RPBE gives Ni at the Σ5 symmetric tilt grain boundary with [001] tilt axis and (210) GB plane in bcc Mo (areal solute density 1/0.89 nm⁻²) (remark: only its sign in r2SCAN was checked against measurements) a Rice-Wang change in the work of separation per solute atom (negative if embrittling) (solute at its most stable site on either fracture surface) of -0.19 eV.